| Compound | Symmetry | Theory | Shear modulus G [GPa] | Young's modulus of elasticity [GPa] | Negative ratio of transverse to axial strain | Volumetric mass density [g cm⁻³] | Hydrostatic bulk modulus [GPa] | Ranganathan–Ostoja-Starzewski anisotropy index |
|---|---|---|---|---|---|---|---|---|
| Mg-Zr-Al compound Mg2ZrAl | #123 | r2SCAN meta-GGA | 53.1 | 129 | 0.21 | 3.47 | 73.9 | 0.85 |
| dysprosium iron carbide Dy2FeC4 | #72 | r2SCAN meta-GGA | 70.5 | 184 | 0.30 | 7.95 | 153 | 1.1 |
| Ca-Y-Pt compound CaYPt2 | #31 | r2SCAN meta-GGA | 33.8 | 89.7 | 0.33 | 9.56 | 84.0 | 0.53 |
| manganese iron gallium oxide Mn2FeGaO6 | #1 | r2SCAN+U | 72.7 | 193 | 0.33 | 5.43 | 185 | 0.52 |
| C8H20Cu3N2O14P4 | #2 | r2SCAN+rVV10 | 16.8 | 43.5 | 0.30 | 2.41 | 31.2 | 2.8 |
| SrCo3(PO4)3 | #74 | r2SCAN+U | 57.7 | 149 | 0.29 | 4.05 | 117 | 0.13 |
| iron silicide Fe15Si | #221 | r2SCAN meta-GGA | 66.5 | 177 | 0.33 | 7.72 | 177 | 1.3 |
| manganese niobium fluoride MnNbF6 | #2 | r2SCAN+U | 15.5 | 33.1 | 0.07 | 3.66 | 8.5 | 6.1 |